DFT results

AlMe2Cl adsorbed on bare amorphous Al2O3, molecularly adsorbed at 0.90 per nm²
functional: HSE06-D3//r2SCAN+rVV10
remark: not checked against measurements; one small patch, and a learned potential made the glass; counts from the monomer, though the vapour can be largely dimers; at best metastable, as a reacted form is lower in r2SCAN+rVV10
adsorption energy (negative if bound): -2.95 eV

MoCl$_{5}$ on Si(100)-(2×1) bearing a NH$_{2}$–H pair on every dimer in the same-side (non-alternating) arrangement along the row, molecularly adsorbed at 0.85 per nm²
functional: HSE06-D3//r2SCAN+rVV10
remark: not checked against measurements; partly dissociated, with a bond stretched by over 18%; a bond of the surface opens
adsorption energy (negative if bound): -2.56 eV

CF on an otherwise clean Ir(111) surface, molecularly adsorbed at 0.98 per nm²
functional: r2SCAN+rVV10
remark: this method missed its lab check
adsorption energy (negative if bound): -5.48 eV

CoCp(CO)2 adsorbed on bare Rh(111), molecularly adsorbed at 1.01 per nm²
functional: rev-vdW-DF2
remark: the same calculation in r2SCAN+rVV10 missed its lab check; at best metastable, as a reacted form is lower in r2SCAN+rVV10
adsorption energy (negative if bound): -2.88 eV

ScCl$_{3}$ adsorbed on the Al/Sc-terminated (111) surface of Al$_{3}$Sc precovered with Al at 16.4 nm⁻², slab area 1.16 × 10⁻¹⁴ cm² per cell
functional: RPBE//rev-vdW-DF2
remark: the same calculation in rev-vdW-DF2 missed its lab check on clean surfaces; the surface itself rearranges
adsorption energy (negative if bound): -1.74 eV
change in adsorption energy from the clean surface (positive if weaker): 0.08 eV

InCl$_{3}$ on α-cristobalite SiO$_{2}$(101) with 2.4 trimethylsiloxy and 2.4 OH groups per nm², molecularly adsorbed at 0.61 per nm²
functional: RPBE-D3//r2SCAN+rVV10
remark: not checked against measurements; distant slab atoms move, so it may depend on the cell's size; one of several forms of this termination; counts from the monomer, though the vapour can be largely dimers
adsorption energy (negative if bound): -0.76 eV

SiCl4 adsorbed on chlorinated monoclinic HfO2(-111), with 2.3 terminal Cl and 6.9 bridging Cl per nm², coverage 0.76 per nm², intact
functional: RPA@PBEsol//r2SCAN+rVV10
remark: not checked against measurements
adsorption energy (negative if bound): -0.30 eV

C2H2 adsorbed on Si0.5Ge0.5(100)-(2×1), with one H on each dimer atom, coverage 0.82 per nm², intact
functional: HSE06-D3//r2SCAN+rVV10
remark: not checked against measurements; one random arrangement of the alloy; at best metastable, as a reacted form is lower in r2SCAN+rVV10
adsorption energy (negative if bound): -0.21 eV